Computed values

| crystal | space group | theory | mean atomic volume [Å^3/atom] |
|---|---|---|---|
| Co21B6Sn2 | Fm-3m, cubic | r2SCAN | 10 |
| TiPt2Al5 | P2/m, monoclinic | LDA | 15 |